LDA gives the neutral Au vacancy (site 3 of 5) in intermetallic Au12AgZn3 (P4/mmm, No. 123) (simulation box of 32 atoms) an average DOS within approximately ±0.4 eV of the Fermi level of 0.286 states/eV per atom.